First-principles data

## Mg3Au2 (I4/mmm), (001) surface
r2SCAN results
work function φ: 3.17 eV

## LaGeH (Cmcm, No. 63), (1 3 0)-oriented surface
r2SCAN results
work function φ: 3.11 eV